Simulation summary

| compound | theory | static dielectric constant |
|---|---|---|
| double perovskite La₂MgRhO₆ | PBEsol+U | 23 |